DFT results

YTa2Fe3 (space group P4/mmm) was studied in DFT (r2SCAN), where its nearest-neighbour Ta–Fe distance equals 2.56 Å and its nearest-neighbour Y–Fe distance equals 3.00 Å.